- Ba2ZrO4(001) [I4/mmm] on CdSe(10-10) [P63mc]: r2SCAN+rVV10 with HSE06 band edges valence band step from CdSe to Ba2ZrO4 -1.25 eV, conduction band step from CdSe to Ba2ZrO4 1.90 eV